* a-InGaZnO4 (cooling rate 270 K/ps), O atom (neighbours Ga at 1.82 Å (which has 3 O), Ga at 1.84 Å (4 O), Zn at 1.99 Å (4 O); 3.02 Å from the defect) at an O vacancy (charge +1; the missing O was bonded to 1 In, 1 Ga and 1 Zn; nearest metals Zn at 1.7 Å, Ga at 2.1 Å, In at 2.5 Å, Ga at 3.2 Å and Ga at 3.5 Å): HSE06 on r2SCAN geometries (remark: not checked against measurements; a learned potential made the glass; this form is never the stable one in HSE06) ¹⁷O isotropic hyperfine coupling constant -19.0 MHz, oxygen-17 principal hyperfine parameter A of smallest magnitude -7.5 MHz, ¹⁷O hyperfine principal value (intermediate in magnitude) -8.0 MHz, ¹⁷O HFC tensor principal value of greatest magnitude -41.6 MHz